DFT results

With r2SCAN meta-GGA, we obtain for the (0001) surface plane of Bi₄As₂Se₃ [P3̄m1] a surface energy of 0.09 J/m².
With r2SCAN meta-GGA, we obtain for the (100) surface plane of Tl₃TaSe₄ [I4̄3m] a surface energy of 0.18 J/m².
With r2SCAN meta-GGA, we obtain for the (310) surface plane of SrTa₂Sb₂O₉ [I4/mmm] (remark: perhaps lowered by a distortion) a surface energy of 0.69 J/m².
Calculations on the (110) surface plane of Sc₁₂Ni₆In [Im3̄] with r2SCAN meta-GGA yield a surface energy of 1.43 J/m².